Calculated properties

formula & system & method & remark & initial-state contribution to the Hf 4f XPS binding-energy shift from the pristine crystal, averaged over 2 atoms 2.0 Å from the defect centre [eV] & ΔE$_{B}$(Hf 4f) w.r.t. perfect bulk (initial-state approx., 1 atom, 2.5 Å from defect center) [eV] & ΔE$_{B}$(Hf 4f) w.r.t. perfect bulk (initial-state approx., 1 atom, 3.1 Å from defect center) [eV] & initial-state contribution to the Hf 4f XPS binding-energy shift from the pristine crystal, averaged over 2 atoms 3.2 Å from the defect centre [eV] & ΔE$_{B}$(Hf 4f) w.r.t. perfect bulk (initial-state approx., 1 atom, 4.0 Å from defect center) [eV] & ΔE$_{B}$(Hf 4f) w.r.t. perfect bulk (initial-state approx., 1 atom, 4.2 Å from defect center) [eV] \\
\hline
monoclinic HfO$_{2}$ & H interstitial, defect charge of -1 & r2SCAN meta-GGA & such values missed their lab check, which had only other elements; the frozen core may make Hf's shifts 10 to 20% too large & -0.36 & -0.18 & -0.18 & -0.15 & -0.42 & -0.32 \\